Computed values

HISS + transition-state theory with r2SCAN prefactors gives H interstitial defect in a low-density amorphous InGaZnO4 network (4.75 g cm⁻³) (168-atom sample no. 4) (remark: a learned potential made the glass; the activation energy is too high, to judge by measurements) a log10 defect diffusivity (cm²/s), 100 °C, E_F at conduction band minimum, trapping at q = -1 of -17.2, a log10 defect diffusivity (cm²/s), 200 °C, E_F at conduction band minimum, trapping at q = -1 of -14.0, a log10 defect diffusivity (cm²/s), 300 °C, E_F at conduction band minimum, trapping at q = -1 of -11.9 and a log10 defect diffusivity (cm²/s), 400 °C, E_F at conduction band minimum, trapping at q = -1 of -10.5. r2SCAN gives the Y–Zr complex (Y_La–Zr_La) in hexagonal lanthanum oxide (charge -1) a net atomic charge from Bader analysis for one O atom 4.1 Å from the center of the defect of -1.43 e, an average Bader charge of 2 O atoms 4.2 Å from the defect center of -1.41 e, a net atomic charge from Bader analysis for one O atom 4.4 Å from the center of the defect of -1.45 e and an average Bader charge of 3 La atoms 4.5 Å from the defect center of 2.08 e. r2SCAN gives an O atom (bonded to 1 In and 3 Zn; 3.30 Å from the defect) at an O vacancy holding two H (charge +2; as one H on metal and a hydroxyl; the missing O was bonded to 2 In and 2 Zn; nearest metals Zn at 1.9 Å, In at 2.2 Å, In at 2.5 Å, Zn at 2.6 Å and Ga at 3.3 Å) in amorphous phase of In-Ga-Zn-O with 1:1:2 cation stoichiometry (remark: such values missed their lab check; a learned potential made the glass) a C_Q (e²qQ/h) of ¹⁷O of 3.02 MHz and an electric field gradient asymmetry parameter of 0.33. B3LYP-D4/C-PCM gives the third intermediate in the aqueous cleavage of the Si-N bond of Si(NH2)2-NH in the ring Si(NH2)2NH(SiH2NH)3 (a cluster model of silicon nitride) by acid hydrolysis with H3O⁺ (3 further explicit waters, etchant at 1 mol/L, associative path; at this point: adduct) a length of the Si–N bond to the leaving group of 1.736 angstrom, a length of the new Si-O bond of 1.657 angstrom and an angle between the newly formed bond and the leaving-group bond of 120 deg. LDA predicts that P42/nmc tetragonal Hf0.5Zr0.5O2 containing 6.25% silicon and 6.25% cerium on the metal sites (stress-free, one quasi-random Hf14Zr14Si2Ce2O64 cell) (remark: not checked against measurements; the tetragonal cell is distorted, and is tetragonal only on average; the atoms moved further after the cell was relaxed, which leaves some stress) has a smallest of the three pseudocubic lattice parameters of 5.015 angstrom, a length of the middle pseudocubic axis of 5.042 angstrom and a longest pseudocubic lattice parameter of 5.171 angstrom. PBEsol on HSE06 geometries gives Mg on Al's site next to N on O's site in α-Al2O3 (R-3c) (charge +3, spin 1/2, about C1 symmetry, nucleus: Al with 6 O at 1.84 to 1.97 Å, 2.73 Å from the atom with the most spin) a ²⁷Al C_Q of 3.11 MHz and a local spin population from Voronoi analysis of 0.009 electrons. r2SCAN gives the Be–P complex (Be_In–P_In) in zinc-blende indium phosphide (charge 0, Cs symmetry, local vibrational mode: the 11th highest of 13 found about its light atoms, in a phonon gap) (remark: its lab check passed, but had no case like this; further local modes may be missing) a harmonic wavenumber of 238 cm^-1. PBE0-D3(BJ)//ωB97X-D3(BJ) gives the protolytic elimination of CH4 from Al(CH3)ClI + HI to form AlClI2 in the gas phase (remark: the same calculation in ωB97M-V missed its lab check on activation energies) an activation enthalpy at 298 K relative to the separated reactants on the singlet surface of 5.0 kJ/mol. r2SCAN gives interstitial Cu in PbZrO3 (Pbam) (remark: this charge state isn't settled) a Bader charge of the Cu atom in charge state -3 of -0.17 e and a Bader charge of the Cu atom in charge state -5 of -0.12 e. r2SCAN predicts that Si on Ge's site next to a vacancy of O in rutile GeO2 (P42/mnm) (charge 0, C2v symmetry, atom: the defect's Si, with 5 O as neighbours) has a single-atom spring constant k_max along the stiffest direction with all other atoms clamped of 34.8 eV/Å², an intermediate principal value of the onsite force-constant tensor Φ_ii (all other atoms clamped) of 30.2 eV/Å² and a self-force constant along the softest principal axis with the rest of the lattice frozen of 25.7 eV/Å². ωB97M-V/C-PCM//B3LYP-D4 gives the wet-etch step in which HCl in water breaks the In-N bond of the InN cluster model In(OH)F(H2O)-NHIn(OH)2(H2O) (3 further explicit waters, etchant at 1 mol/L, its parts already together, a path on which the metal first binds the new group) (remark: this method missed its lab check; the change with temperature is unreliable; the metal has fewer neighbors than in many solids, so may react far more easily than its film; the metal may hold too few waters; ωB97M-V's barriers on metals are below measured ones; forms with a further bridge, which can be much lower, were left out) a base-10 logarithm of the per-bond Eyring rate in s⁻¹ at 80 °C and a pre-associated etchant concentration of 1 mol L⁻¹ of 2.2. RPBE at r2SCAN's lattice predicts that the B–Ge complex (B_Al–Ge_Al) in w-aluminum nitride (charge -1, Cs symmetry) has a minimum B-N bond distance at the defect site of 1.395 angstrom.